| compound | symmetry | theory | volume [A^3/atom] |
|---|---|---|---|
| Mn₆CrSbO₁₂ | #12 | PBE+U | 10.8 |